Simulation summary

bare (111)-oriented copper surface, surface Cu atom (bonded to 9 Cu, and to Ge of the adsorbate; level with the adsorbate-free surface's top heavy atom; one of 2 alike) beside reacted GeI4 (split into GeI (on Cu) and 3 × I (on Cu)), coverage 1.14 per nm²
functional: r2SCAN+rVV10
remark: other products may be lower
shortest bond length Cu-Cu: 2.46 Å
longest bond length Cu-Cu: 2.59 Å
bond length Cu-Ge (to the adsorbate): 2.39 Å